## Al₂B₄As₃PSb₂ (Cm, No. 8), [010] axis strained uniaxially by -1.5%
r²SCANh+SOC results
calculated band-gap energy: 0.90 eV

## GaPd₂Zr (Fm3̄m, No. 225)
GGA-PBEsol results
calculated band-gap energy: 0.00 eV

## Ga₄Pd₂Cu₂Y₃ (Cm, No. 8), (001) in-plane biaxial strain of +1.5%
r²SCAN results
calculated band-gap energy: 0.00 eV

## Cd2ZnS2Se (P3m1), at 3 GPa
HSE06@PBE results
calculated band-gap energy: 1.64 eV

## Ba2AuNiSb2 (P-6m2)
HSE12 results
calculated band-gap energy: 0.00 eV

## Ag₂CoSb₈ (P1̄, No. 2), at the lattice parameters of CoNi₂Sb₈
DFT-LDA results
calculated band-gap energy: 0.00 eV

## LuF₃ (P6₃/mmc, No. 194), at the lattice parameters of NpF₃
HSE results
calculated band-gap energy: 8.36 eV

## Mn5Pd (P-3m1)
HSE results
remark: doubtful
calculated band-gap energy: 0.00 eV